Calculated properties

amorphous InGaZnO4 (cooled at 270 K/ps), O atom (neighbours Zn at 1.91 Å (which has 4 O), In at 2.11 Å (5 O), In at 2.15 Å (3 O); 3.48 Å from the defect) at an O vacancy holding one H (charge -1; as H on metal; the missing O was bonded to 2 In and 1 Ga; nearest metals Zn at 1.7 Å, In at 2.0 Å, In at 2.5 Å, Zn at 3.0 Å and Ga at 3.5 Å) by r²SCAN (remark: such values missed their lab check; a learned potential made the glass; it may ionize in a larger cell; metals trap two of the electrons, and in HSE06 such forms are almost never as stable as charge +1) => quadrupole coupling C_Q of ¹⁷O 5.11 MHz, field-gradient asymmetry η 0.44